First-principles data

Compound; Space group; System; Method; Remark; Result
hexagonal HfRhGa(11-21) surface; #189; outermost layer Rh, subsurface Ga; r2SCAN; -; WF 4.49 eV
orthorhombic Y3Cu4Ge4; #71; dilute Mg solute; r2SCAN; it replaces Cu; "ΔH_sol at saturation 0.29 eV; volume difference relative to the pure host 8.5 Å³ per solute atom"
Ca2Ge; Fm-3m; Li on Ca's site; r2SCAN with HSE06 band edges; -; "(0/1-) charge transition level above the VBM 0.36 eV; (0/1-) charge transition level below the CBM 0.67 eV"
Ba3CaSi2; Ibam; Si vacancy, in the growth that favours it most; r2SCAN with HSE06 band edges; further charges may be stable; "defect formation energy ΔH_D,q (q = +3, E_F = E_V) 0.34 eV; defect formation energy ΔH_D,q (q = +2, E_F = E_V) 0.03 eV; defect formation energy ΔH_D,q (q = +1, E_F = E_V) 0.17 eV"
monoclinic KSi2P3; #15; germanium at the phosphorus position, site 8f at 0.13 0.19 0.32; HSE06; -; "(1+/0) charge transition level above the VBM 0.36 eV; (1+/0) charge transition level below the CBM 1.33 eV; (0/1-) charge transition level above the VBM 0.93 eV; (0/1-) charge transition level below the CBM 0.75 eV"
bixbyite In2O3; #206; carbon-hafnium pair (C(O)–Hf(In)); HSE06; "C_O–Hf_In(+7) may not be converged; shallow levels aren't counted"; highest stable charge state 7 e
monoclinic GaAl2N3; #8; interstitial hydrogen, in the growth that favours it most; r2SCAN with HSE06 band edges; -; "defect formation energy ΔH_D,q (q = +1, E_F = E_V) -0.07 eV; defect formation energy ΔH_D,q (q = 0, E_F = E_V) 3.57 eV; defect formation energy ΔH_D,q (q = -1, E_F = E_V) 5.75 eV"
Cu2MgSiSe3S; Cm; Cu vacancy; r2SCAN with HSE06 band edges; -; "(0/1-) charge transition level above the VBM 0.14 eV; (0/1-) charge transition level below the CBM 2.08 eV"